DFT results

At the LDA+SOC level, HfZrTiN3 (P3m1) shows a density of states within about 0.4 eV of the Fermi level of 0.352 states/eV per atom.
At the PBE+D3 level, a free-standing 2D crystal of AsSbSTe₂ (R3m, rhombohedral) (1 layer thick) (remark: doubtful) shows an electron affinity of 3.87 eV.
According to PET-OMat-S (machine-learned potential), Nᵢ⁰ in Nb₂CrB₂ (P4/mbm, tetragonal) (relative to the pure elements, supercell of 30 atoms) has a defect formation energy of -0.78 eV.
At the DFT-PBEsol level, zinc-blende NbN(110) surface (F-43m, cubic) (11.8 Å thick film) shows a density of states within about 0.2 eV of the Fermi level of 0.543 states/eV per atom.
According to DFT-r2SCAN, Al₃In(100) surface (I4/mmm, tetragonal) (8.4 Å thick film) has a work function of 4.33 eV.
At the DFT-PBEsol level, the (110) surface of chalcopyrite CuInSe2 (I-42d) (4.1 Å film) shows a surface energy of 0.36 J/m2.
According to DFT-PBEsol, ScInAl₂O₆ (R3, rhombohedral) has an elastic constant C33 of 330.0 GPa, an elastic constant C44 of 94.15 GPa, a highest zone-centre vibration of the computed cell of 683.6 cm⁻¹, a Poisson's ratio (Hill average) of 0.295, a longitudinal speed of sound in a polycrystal of 8.169 km/s and a transverse speed of sound in a polycrystal of 4.407 km/s.
According to DFT-PBEsol, Sc₃Ga₂N₅ (I4/mmm, tetragonal) has a lattice constant a of 3.107 Å, a lattice constant c of 21.90 Å, a density of 5.410 g/cm³, a mean distance to the nearest neighbour of 2.162 Å and a shortest distance between two atoms of 2.153 Å.
According to DFT (LDA), Al_Si (site 1 of 2) in Ge₃Si₃N₈ (C2, monoclinic) (1 out of 6) (remark: doubtful: it includes the strain energy of another functional's geometry) has a substitution energy of 0.92 eV.
At the HSE06@PBE level, a free-standing 2D crystal of Sn₂S₃Se (P2₁/m, monoclinic) (1 layer thick) shows a calculated band gap of 1.85 eV.
According to HSE03, ScInAl₂N₄ (Pm, monoclinic) has a calculated band gap of 3.19 eV.
At the DFT-r2SCAN level, RhAl₃(110) surface (P4/mmm, tetragonal) (6.0 Å thick film) shows a density of states within about 0.2 eV of the Fermi level of 0.601 states/eV per atom.
At the HSE06@PBE level, GaAl₃N₄(010) surface (Cm, monoclinic) (4.7 Å thick film) shows an electron affinity of 3.22 eV.
According to vdW-DF-cx, the (100) surface of MoRuAl4 (Cmmm) (4.5 Å film) (remark: doubtful: it includes the strain energy of another functional's geometry) has a surface energy of 2.03 J/m2.
According to DFT-r2SCAN, P_O (next to 2 Zr) in Ba₂HfZrO₆ (P4/mmm, tetragonal) (1 out of 18) has a net spin moment of the cell of 1 μB and a largest spin moment on one atom of 0.335 μB.
At the DFT-PBEsol level, a neutral Cd vacancy in CdS (I4/mmm) (under +3% of biaxial strain in the (001) plane, 32-atom cell) shows a mean outward shift of the defect site's first shell of neighbours of 0.159 Å and a largest shift of a host atom of 0.189 Å.
According to SevenNet-0 (machine-learned potential), Liᵢ⁰ in HfZr₃O₈ (Amm2, orthorhombic) (relative to the pure elements, supercell of 24 atoms) has a defect formation energy of 1.03 eV.
At the SCAN level, beta-TaNO(001) surface (P2₁/c, monoclinic) (7.6 Å thick film) shows a calculated band gap of 2.14 eV. As measured, bulk TaNO (P21/c) has a band gap of 2.5 eV.
At the DFT-PBE level, Cs₂IrCl₆(111) surface (Fm-3m, cubic) (5.8 Å thick film) shows a work function of 5.50 eV.
At the PBE+D3(BJ) level, the (0001) surface of corundum-type In2O3 (R-3c) (4.9 Å film) (remark: doubtful: it includes the strain energy of another functional's geometry) shows a surface energy of 1.41 J/m2.
According to DFT-PBEsol, Hf₂CoAuSn₂(11-20) surface (R3m, rhombohedral) (8.8 Å thick film) has a mean distance to the nearest neighbour of 2.560 Å, a distance between the film's outermost nuclei of 7.189 Å and a shortest distance between two atoms of 2.441 Å.
At the DFT (LDA) level, Mg₄Se₃Te(010) surface (Cm, monoclinic) (8.6 Å thick film) shows a calculated band gap of 2.65 eV.
At the DFT (LDA) level, SC16 GaAs(110) surface (4.9 Å thick film) (remark: doubtful: the cells may differ in a second way, such as a distortion that only some of them made, so their differences needn't come from the stated change) shows an electron affinity of 4.54 eV. In the lab, GaAs (F-43m) shows an electron affinity of 4.07 eV (single crystal, (110) face, photoelectric threshold minus gap).
At the DFT-PBEsol level, a slab model of the (101) surface of Al₂Cu (approximately 8 Å thick) shows a calculated band gap of 0.00 eV.